DFT results

formula & case & theory & remark & result \\
\hline
bare Mo(110) & reaction Ru(cymene)(chd) → Ru(chd)* + cymene* (Ru(cymene)(chd) = (1,3-cyclohexadiene)(p-cymene)ruthenium), 1.12 nm² cell & r2SCAN+rVV10 & crowded by its periodic images & Ru-C interatomic distance at the TS geometry (min. of 6 bonds broken in the reaction) 2.72 Å; longest of the 6 scissile Ru–C bond lengths in the TS geometry 4.44 Å; lower bound on the imaginary frequency along the reaction coordinate at the transition state 69 cm⁻¹ \\
(101) face of α-cristobalite (SiO$_{2}$) bearing 4.9 silicon–hydrogen bonds per square nanometer & reaction Ru(PhEt)(Et-chd) → RuC16H22(H)* (in which its Ru-C bond parts, with what it took from the surface in brackets; Ru(PhEt)(Et-chd) = (1-ethyl-1,4-cyclohexadiene)(ethylbenzene)ruthenium), 1.63 nm² surface unit cell & r2SCAN+rVV10 & - & Ru–C separation at the saddle point for the bond that breaks 3.32 Å; lower bound on the imaginary frequency along the reaction coordinate at the transition state 86 cm⁻¹ \\